Computed values

When Ir2NbVO8 (Pmmm) is calculated with r2SCAN, the density of states within about 0.4 eV of the Fermi energy is 0.367 states/eV per atom, the spin polarization near E_F is 29.74 % and the largest on-site spin moment is 0.867 Bohr magnetons.
When the point defect Al(Si)⁰ in CuAl2SiN4 (P-6m2) (32-atom cell) is calculated with RPBE, the density of states within about 0.4 eV of the Fermi energy is 0.224 states/eV per atom.
When the point defect Br(S) (site 1 of 3) in NbMoS3Se (P3m1) (1 in 12) is calculated with PBE+D3(BJ), the density of states within about 0.4 eV of the Fermi energy is 0.478 states/eV per atom.
When Sr2Pd2In (C2/c) is calculated with r2SCAN, the density of states within about 0.4 eV of the Fermi energy is 0.436 states/eV per atom.
We ran RPBE on rock-salt ZrC (Fm-3m) and found that its density of states within about 0.4 eV of the Fermi energy is 0.156 states/eV per atom.
When TiNbAlC (P-3m1) is calculated with SCAN, the density of states within about 0.4 eV of the Fermi energy is 0.323 states/eV per atom.
When a neutral Co vacancy in Fe4Co3Pd (Im-3m) (32-atom cell) is calculated with r2SCAN, the density of states within about 0.4 eV of the Fermi energy is 0.619 states/eV per atom, the spin polarization near E_F is -55.51 % and the largest on-site spin moment is 3.152 Bohr magnetons.
When WC-type NbN (P-6m2) (under -0.8% of biaxial strain in the (0001) plane) is calculated with PBEsol, the density of states within about 0.4 eV of the Fermi energy is 0.125 states/eV per atom.
When the point defect v(Co)⁰ (site 1 of 2) in ordered Ta0.5Nb0.5Co3 (P-6m2) (24-atom cell) is calculated with PBE, the density of states within about 0.4 eV of the Fermi energy is 1.100 states/eV per atom.
We ran WC on the point defect Ta(W)⁰ in TaWC (P3m1) (27-atom cell) and found that its density of states within about 0.4 eV of the Fermi energy is 0.342 states/eV per atom.
When Nb2W2Al11Zn (Cm) (far pair) is calculated with rev-vdW-DF2, the density of states within about 0.4 eV of the Fermi energy is 0.278 states/eV per atom.
We ran GFN1-xTB (tight binding) on the point defect As(C) in Si3C (P-1) (1 in 8) and found that its density of states within about 0.4 eV of the Fermi energy is 0.181 states/eV per atom.
We ran r2SCAN+D3(BJ)-ATM on Sn substituting for Bi in Bi2Pd (I4/mmm) (under -1.2% of biaxial strain in the (001) plane, 1 in 18) and found that its density of states within about 0.4 eV of the Fermi energy is 0.385 states/eV per atom.
We ran rev-vdW-DF2 on Ir3Al (Pm-3m) and found that its density of states within about 0.4 eV of the Fermi energy is 0.931 states/eV per atom.
We ran SCAN on Nb3C2 (P4/mbm) and found that its density of states within about 0.4 eV of the Fermi energy is 0.426 states/eV per atom.
When YRu3B2 (P6/mmm) is calculated with PBEsol, the density of states within about 0.4 eV of the Fermi energy is 0.651 states/eV per atom.